Task: estimate the HISS result for a Nb_Mo center in a sheet of ZnMoF₆ (1/4 substitution).
Answer: EA 6.26 eV

Task: estimate the OFR2 result for monoclinic Cu₂SiTe₃ [Cm, #8].
Answer: electronic DOS in a window of about ±0.4 eV centered on the Fermi energy 0.183 states/eV per atom

Task: estimate the HSE result for Ag substituting for Pd in Zr2PtPdAl2 [P-6m2] (1 in 6) (remark: doubtful).
Answer: ΔE_sub 1.54 eV

Task: estimate the HSE result for Y2O2Cl5 [Cmmm].
Answer: electronic DOS in a window of about ±0.4 eV centered on the Fermi energy 0.922 states/eV per atom

Task: estimate the HSE result for a (110)-oriented film of Ba₅Mg₄Ga (slab thickness ca. 9 Å, Miller indices {110} in the underlying cubic lattice, Ge substitution at the outermost Ga positions).
Answer: calculated band gap Eg 0.00 eV

Task: estimate the PET-OMat-S (machine-learned potential) result for a neutral V_In center in rhombohedral MgPd₃In₃ [R-3m, #166] (supercell size: 28 atoms, reference: pure elements).
Answer: defect formation energy 1.29 eV

Task: estimate the WC result for a neutral Mo_Zr center in hexagonal ZrMo₂N₃ [P6₃/mcm, #193] (36-atom host supercell).
Answer: electronic DOS in a window of about ±0.4 eV centered on the Fermi energy 0.445 states/eV per atom

Q: What does LDA give for a neutral Y_Zn center in tetragonal Y₃Zn₂Ga [P4/mmm, #123] (supercell size: 24 atoms, reference: pure elements) (remark: doubtful: it includes the strain energy of another functional's geometry)?
A: The defect formation energy is 1.50 eV.